Calculated properties

Crystal  Case  Theory  Remark  Aluminum 2p3/2 core-electron binding energy shift (ΔCEBE) from the same level in the substrate [eV]
bare α-Al2O3(0001)  surface Al atom (bonded to 3 O, and to Cl of the adsorbate; 0.4 Å above the adsorbate-free surface's top heavy atom) beside intact adsorbed AlMe2Cl, coverage 0.73 per nm²  PBEsol ΔSCF on r2SCAN+rVV10 geometries  its lab check passed, but had no case like this  0.45